DFT results

At the r²SCAN with HSE06 band edges level, interstitial H in pyrite-type MgSe2 (Pa-3) (in the growth that favours it most) (remark: further charges may be stable) shows a formation energy E_f of the defect with charge +1 for a Fermi level at the top of the valence band of 0.89 eV, a formation energy E_f of the defect with charge 0 for a Fermi level at the top of the valence band of 2.08 eV and a formation energy E_f of the defect with charge -1 for a Fermi level at the top of the valence band of 3.07 eV.
At the r²SCAN with HSE06 band edges level, an I_{Te} center in ordered BeTe₀.₆Se₀.₄ (I-4m2) (defect at 4f (0, 0.5, 0.64), synthesis conditions under which it forms most readily) shows a formation energy E_f of the defect with charge +1 for a Fermi level at the top of the valence band of -0.07 eV and a formation energy E_f of the defect with charge -1 for a Fermi level at the top of the valence band of 4.47 eV.
According to r²SCAN with HSE06 band edges, a Cl_{O} center in minium (Pb₃O₄) (lattice site 8h, frac. coords 0.09 0.63 0, host decomposition products as atomic reservoirs) has a formation energy E_f of the defect with charge +1 for a Fermi level at the top of the valence band of 0.27 eV and a formation energy E_f of the defect with charge -1 for a Fermi level at the top of the valence band of 3.85 eV.
According to r²SCAN with HSE06 band edges, a N_{O} center in sillenite-type Bi₁₂SiO₂₀ (Wyckoff 8c, x = 0.2, y = 0.2, z = 0.2, in the chemical potential limit that most favors the defect) (remark: further charges may be stable) has a formation energy E_f of the defect with charge +3 for a Fermi level at the top of the valence band of -0.36 eV, a formation energy E_f of the defect with charge +2 for a Fermi level at the top of the valence band of 0.91 eV, a formation energy E_f of the defect with charge +1 for a Fermi level at the top of the valence band of 2.71 eV, a formation energy E_f of the defect with charge 0 for a Fermi level at the top of the valence band of 3.51 eV and a formation energy E_f of the defect with charge -1 for a Fermi level at the top of the valence band of 4.49 eV.